Simulation summary

At the r²SCAN+rVV10//rev-vdW-DF2 level, the reaction MoCp(CO)2(NO)* → MoCp(CO)(NO)* + CO* on Mo(110) precovered with 11.4 O per nm² (1.75 nm² cell) (remark: the same calculation in rev-vdW-DF2 missed its lab check on clean surfaces' barriers; the layer has a lower arrangement that the search missed; the barrier may be too high, as the path starts above the reactants' lowest state; the layer rearranges into a higher form than its reference, and a lower one may exist) shows a transition-state energy relative to the gas-phase reactant of -2.46 eV.
At the optB88-vdW//rev-vdW-DF2 level, the reaction Al(C2H5)3* → Al(C2H5)2* + C2H5* on Al/Ni-terminated NiAl(110) precovered with 5.3 C2H5 per nm² (0.94 nm² cell) (remark: the same calculation in rev-vdW-DF2 missed its lab check on clean surfaces' barriers; counts from the reactant's rearranged layer; the top may be too high, as its layer is in a higher form than the reactant's) shows a transition-state energy relative to the gas-phase reactant of 1.11 eV.
According to optB88-vdW//rev-vdW-DF2, the reaction Ru(cymene)(chd)* → Ru(cyclo[C(C(CH3)2)CHCHC(CH3)CHCH])(chd)* + H* on Ru(0001) precovered with 5.7 NH per nm² (1.59 nm² cell, chd: 1,3-cyclohexadiene, cymene: p-cymene) (remark: the same calculation in rev-vdW-DF2 missed its lab check on clean surfaces' barriers; the barrier may be too high, as the path starts above the reactants' lowest state; any barrier to entering the layer is left out) has a transition-state energy relative to the gas-phase reactant of -0.23 eV.
According to RPBE//rev-vdW-DF2, the reaction SiClI3* → SiClI2* + I* on Si-terminated CoSi2(111) has a transition-state energy relative to the gas-phase reactant of 0.82 eV.
According to RPBE//rev-vdW-DF2, the decomposition of adsorbed SiCl₃OH to adsorbed SiCl₂OH and adsorbed Cl on the silicon-terminated (101̄1) face of hexagonal MoSi₂ has a transition-state energy relative to the gas-phase reactant of 1.26 eV.
According to RPBE//rev-vdW-DF2, the decomposition of adsorbed BH₂N(C(CH₃)(NCH(CH₃)₂))(CH(CH₃)₂) to adsorbed N,N'-diisopropylacetamidinate and adsorbed BH₂ on Cu(111) (iPr-amd: N,N'-diisopropylacetamidinate) has a transition-state energy relative to the gas-phase reactant of 2.32 eV.
According to RPBE//rev-vdW-DF2, the splitting of surface-bound SiHI₃ into surface-bound SiHI₂ and one iodine adatom on the nickel/silicon-terminated (010) face of NiSi (b the shortest axis, c the longest) (remark: a reactant or product has no intact minimum) has a transition-state energy relative to the gas-phase reactant of -0.67 eV.
According to optB88-vdW//rev-vdW-DF2, the reaction AlHCl2* → AlCl2* + H* on Ir(111) (remark: the same calculation in rev-vdW-DF2 missed its lab check) has a transition-state energy relative to the gas-phase reactant of -2.80 eV.
According to r²SCAN+rVV10//rev-vdW-DF2, the elementary step Si₂H₆_ad → 2 SiH₃_ad on Rh(111) with a Cl precoverage of 6.0 × 10¹⁴ atoms/cm² (surface cell area 1.01 nm²) (remark: the same calculation in rev-vdW-DF2 missed its lab check on clean surfaces' barriers; the path may rise further; only an estimate, as no saddle converged; the slab's lower magnetic state isn't used; further bonds break past the saddle) has a transition-state energy relative to the gas-phase reactant of -0.36 eV.
According to r²SCAN+rVV10//rev-vdW-DF2, the bond-breaking step that turns adsorbed SiI₄ into adsorbed SiI₃ plus iodine adatom on Co/Si-terminated CoSi(100) (remark: the same calculation in rev-vdW-DF2 missed its lab check; the slab's lower magnetic state isn't used; further bonds break past the saddle) has a transition-state energy relative to the gas-phase reactant of -3.51 eV.
At the RPBE//rev-vdW-DF2 level, the reaction Al(iPr-amd)I2* → Al(iPr-amd)I* + I* on Al-terminated θ-CuAl2(001) (iPr-amd: N,N'-diisopropylacetamidinate) shows a transition-state energy relative to the gas-phase reactant of 1.13 eV.
At the RPBE//rev-vdW-DF2 level, the reaction Ti(CH3CH(CH3)O)4* → Ti(CH3CH(CH3)O)3* + CH3CH(CH3)O* on Si-terminated C54-TiSi2(111) precovered with 17.6 Ti per nm² (surface cell area 1.82 nm²) (remark: only an estimate, as no saddle converged) shows a transition-state energy relative to the gas-phase reactant of -1.85 eV and an E_TS(covered) − E_TS(clean), both relative to the gas phase of -3.43 eV.